First-principles data

r2SCAN+rVV10 gives the reaction Al* + F* + SiI4(g) → AlI* + SiFI3(g) at the added Al atom (originally bonded to 5 F) on α-AlF3(01-12) with one added AlF3 unit (1.92 nm² cell) (remark: not checked against measurements) an energy of reaction for ligand uptake of -0.07 eV.
r2SCAN+rVV10//rev-vdW-DF2 gives the reaction AlH2(iPr-amd)* → AlH(iPr-amd)* + H* on Al/Ni-terminated NiAl(110) (iPr-amd: N,N'-diisopropylacetamidinate) (remark: this method puts whole depositions too far uphill) an energy change of the surface reaction, each species adsorbed on its own of -0.21 eV.